Computed values

Within r2SCAN+rVV10//rev-vdW-DF2, splitting of chemisorbed CH₃CHCH into adsorbed CH₂CHCH and a hydrogen adatom on Si-terminated Mo₅Si₃(110) (remark: the same calculation in rev-vdW-DF2 missed its lab check; a much lower path may exist) is found to have an intrinsic activation energy of the surface step, from the adsorbed reactant of 1.11 eV.